Computed values

[HSE06] GaNaGeO₄ [R3]: theoretical minimum direct energy gap = 5.07 eV, bandgap calculated with spin–orbit coupling (SOC) = 5.07 eV
[r2SCAN] FeB [Cmcm], (111) surface, slab: large: meta-GGA (r2SCAN) adsorption energy for *O = -0.74 eV
[r2SCAN+U] VNiCuO₄ [Cmcm]: density = 5.24 g/cm³, ΔE vs. competing phases = 23 meV atom⁻¹
[r2SCAN] Cr₁₂V₉Nb₁₆CsSi₆Sb₂ [P6̄m2]: theoretical bandgap energy = 0.00 eV
[r2SCAN] Hf₂CaN₃ [Fddd], Va_N[0] center, N-rich growth conditions: defect formation energy = 4.49 eV
[r2SCAN+U] La8CuNi3O16 [C2/m], element: O: formation energy of a surface O vacancy = 3.34 eV
[the study of a defect (r2SCAN+rVV10, along one configuration coordinate)] GaSeI [I4₁/a], Zn_Ga center: full width at half maximum of the defect emission at 300 K = 0.45 eV, defect Huang-Rhys factor S = 48.2
[r2SCAN] (112)-oriented NaLaC₂N₄ surface [I422]: surface energy σ = 0.59 J/m²
[r2SCAN+rVV10] Cd5Se4S [P3m1]: volume per atom = 27.7 Å³/atom
[a learned potential, on slabs that it relaxed and DFT didn't] Nb₃LaO₆ [P6₃/mcm]: average surface energy of the equilibrium crystal shape from slabs relaxed with a machine-learned potential rather than DFT = 1.99 J/m², percentage area of the dominant form in the equilibrium habit, from slabs optimised with a machine-learned interatomic potential and not DFT = 23 %, flatness of the Wulff polyhedron based on surface slabs relaxed only with a machine-learned force field = 1.06, elongation of the Wulff construction from slabs optimized with a machine learning interatomic potential but not with DFT = 1, sphericity Ψ of the Wulff construction from slabs optimized with a machine-learned interatomic potential and not with DFT = 0.96
[r2SCAN] (011̄8)-oriented Sn₃ScAg₄Te₈ surface [R3̄m]: surface energy σ = 0.33 J/m²
[r2SCAN] (001)-oriented Gd₃K₃O₅NH surface [Cm] (remark: may be polar): surface energy σ = 0.62 J/m²
[HSE06] Zn4GeS6 [I-42d]: formation energy from the elements = -0.80 eV/atom
[rev-vdW-DF2] CuZnGa₂AlNH₃Se₅S [Pmn2₁]: theoretical smallest direct bandgap minus fundamental bandgap of an isolated layer = 0.00 eV, ionisation energy of a free-standing layer = 2.03 eV, vacuum-level shift from one side of a freestanding layer to the other = 0.00 eV, theoretical band gap increase from bulk to freestanding monolayer = -0.12 eV, net sheet magnetisation of a free-standing layer = 0 μB per nm²
[r2SCAN] (010)-oriented GaCdAgTe₃ surface [Cm]: IP = 5.34 eV
[r2SCAN] AlIn₄N₅ [I4̄]: rigidity modulus = 67 GPa, elastic modulus = 175 GPa
[r2SCAN] NaLiZnB2O5 [P-1]: density = 2.91 g/cm³, ΔE vs. competing phases = 41 meV atom⁻¹, cohesive energy per atom = 5.33 eV/atom
[r2SCAN+rVV10] Ti₆RbCl₇ [P3]: volume per atom = 22.0 Å³/atom
[r2SCAN] V₂TiO₄ [Fd3̄m]: density = 4.67 g/cm³, cohesive energy per atom = 6.40 eV/atom
[LDA] (310)-oriented Cu₂Mg₃ surface [P4₁32]: surface energy σ = 1.08 J/m²
[r2SCAN+rVV10] Al₁₁Rb₃O₁₈ [C2/m]: net magnetization = 0.00 Bohr magnetons per atom
[r2SCAN] V5Si3 [I4/mcm], (211) surface: surface energy σ = 2.61 J/m²
[r2SCAN+rVV10] InCdAsTe [Pmn2₁]: density = 5.73 g/cm³, ΔE vs. competing phases = 23 meV atom⁻¹, cohesive energy per atom = 2.80 eV/atom
[r2SCAN] CaY4Cu4Zn [P4/m], (211) surface: surface energy σ = 1.10 J/m²
[HSE06] Na₂AsSe₂S [C2/m]: theoretical bandgap energy = 2.24 eV
[r2SCAN] Li3SbTe3 [Pna21]: theoretical bandgap energy = 1.71 eV
[HSE06] ScRbTe₂ [R3̄m]: theoretical bandgap energy = 1.38 eV
[r2SCAN] AlZr3Si2Se3 [P21/m], (001) surface (remark: on (001), nearest to Se and Zr): r²SCAN barrier height E_b for dissociative chemisorption of gaseous H₂ = 1.87 eV, adsorption energy ΔE_ads of H₂ dissociated into neighboring fragments, calculated with r2SCAN = 1.58 eV, r2SCAN transition-state energy for H₂ dissociation = 1.87 eV
[r2SCAN] Ga₃Zr₆Sc₂C₄Cl [P6̄m2]: formation energy from the elements = -0.97 eV/atom
[r2SCAN+rVV10] Ti₂LaRaO₆ [Pm3̄m]: net magnetization = 0.00 Bohr magnetons per atom
[r2SCAN+rVV10] Bi₄Ag₅Se₄S₅ [I4/mmm]: density = 7.53 g/cm³, cohesive energy per atom = 3.14 eV/atom, D(E_F) = 0.381 per eV per atom
[HSE06] WLiO₃ [P1̄]: theoretical bandgap energy = 2.22 eV